According to PBE, Ga3Al2P5 in Imm2 has a m$_{h}$* (harmonic average over directions) of 0.270 m0.
At the r2SCAN level, YScInN3 in P3m1 (remark: doubtful) shows a m$_{h}$* (harmonic average over directions) of 0.441 m0.
According to PBEsol, ferroelectric lithium tantalate (under uniaxial strain of -1% in the [11-20] direction) (remark: doubtful) has a m$_{h}$* (harmonic average over directions) of 2.165 m0.
According to PBEsol, rhombohedral LiAg$_{3}$H$_{4}$F$_{8}$ in R-3m (pressurized to 1.5 GPa) (remark: doubtful) has a m$_{h}$* (harmonic average over directions) of 7.725 m0.
At the PBEsol level, HfZrO4 in Pc (-1.5% biaxial strain in the (001) plane) shows a m$_{h}$* (harmonic average over directions) of 2.117 m0, a ΔE vs. the undeformed cell of 7.878 meV per atom and an average in-plane stress (σ$_{xx}$ + σ$_{yy}$)/2 (tensile > 0) of -7.411 GPa.
According to revPBE, orthorhombic Al$_{3}$PAs$_{2}$ in Imm2 has a m$_{h}$* (harmonic average over directions) of 0.263 m0.
At the LDA level, CsPbBrCl2 in P4/mmm (-3% biaxial strain in the (100) plane, other dimensions held) shows a m$_{h}$* (harmonic average over directions) of 0.093 m0, a ΔE vs. the undeformed cell of 17.75 meV per atom and an average in-plane stress (σ$_{xx}$ + σ$_{yy}$)/2 (tensile > 0) of -2.849 GPa.
At the PBEsol level, cubic Cs$_{2}$CdPbCl$_{6}$ in Fm-3m shows a m$_{h}$* (harmonic average over directions) of 0.566 m0, a polycrystalline shear modulus in the Voigt-Reuss-Hill approximation of 11.45 GPa, a Young's modulus (Voigt–Reuss–Hill average) of 30.49 GPa, an elastic stiffness constant C$_{11}$ of 58.67 GPa and an elastic stiffness constant C$_{12}$ of 15.84 GPa.
At the PBE level, Cs2S3 in Cmc21 shows a m$_{h}$* (harmonic average over directions) of 3.110 m0.
At the PBE level, orthorhombic YSc$_{2}$In$_{2}$N$_{5}$ in Immm ((100)-plane biaxial strain: -1%) (remark: doubtful) shows a m$_{h}$* (harmonic average over directions) of 0.608 m0.
At the GLLB-SC level, wurtzite aluminum arsenide in P6$_{3}$mc shows a m$_{h}$* (harmonic average over directions) of 0.320 m0.
At the PBE level, rhombohedral IGZO in R3m ((0001) in-plane biaxial strain of +2%, no out-of-plane cell relaxation) (remark: doubtful) shows a m$_{h}$* (harmonic average over directions) of 0.921 m0.
At the PBE level, orthorhombic Ta$_{3}$NbO$_{10}$ in Amm2 (under uniaxial strain of +0.5% in the [100] direction) (remark: doubtful) shows a m$_{h}$* (harmonic average over directions) of 8.952 m0.
According to optB88-vdW, hexagonal HfSiC$_{2}$ in P6$_{3}$mc has a m$_{h}$* (harmonic average over directions) of 0.407 m0.
At the PBE level, a 2D sheet of WMoSe$_{4}$ (isotropic in-plane strain of -1%) shows a m$_{h}$* (harmonic average over directions) of 0.556 m0, a ΔE vs. the undeformed cell of 3.077 meV per atom and a mean in-plane 2D stress (positive = tensile) of -1.434 N/m.
According to r2SCAN, tetragonal SrPbHf$_{2}$O$_{6}$ in P4/mmm (remark: doubtful) has a m$_{h}$* (harmonic average over directions) of 1.559 m0.
According to LAK, trigonal YLuO$_{3}$ in P3m1 ((0001)-plane biaxial strain: +3%) has a m$_{h}$* (harmonic average over directions) of 0.997 m0, a ΔE vs. the undeformed cell of 19.93 meV per atom and an average in-plane stress (σ$_{xx}$ + σ$_{yy}$)/2 (tensile > 0) of 8.069 GPa.
At the LDA level, triclinic Ga$_{2}$ScAlO$_{6}$ in P1 ((100)-plane biaxial strain: +1.5%) shows a m$_{h}$* (harmonic average over directions) of 3.372 m0.
At the r²SCAN+D3(BJ) level, triclinic H$_{2}$SeO$_{3}$ in P1 (pressurized to 4 GPa) shows a m$_{h}$* (harmonic average over directions) of 1.893 m0.
At the LAK level, sapphire (aluminum oxide) ((0001)-plane biaxial strain: -1.2%) (remark: doubtful) shows a m$_{h}$* (harmonic average over directions) of 1.380 m0.
At the PBE level, BaCaTi2O6 in Amm2 (-1.5% biaxial strain in the (001) plane, other dimensions held) shows a m$_{h}$* (harmonic average over directions) of 1.292 m0, a ΔE vs. the undeformed cell of 7.186 meV per atom and an average in-plane stress (σ$_{xx}$ + σ$_{yy}$)/2 (tensile > 0) of -5.823 GPa.
According to PBE+D3(BJ), InGaAl2O6 in R3 (-1.2% biaxial strain in the (0001) plane) (remark: doubtful) has a m$_{h}$* (harmonic average over directions) of 1.636 m0.
According to r²SCAN+D3(BJ), Tl4Ga4S3Se5 in P3m1 has a m$_{h}$* (harmonic average over directions) of 0.335 m0.
According to PBEsol, ScZn2S3F in P-6m2 has a m$_{h}$* (harmonic average over directions) of 0.597 m0.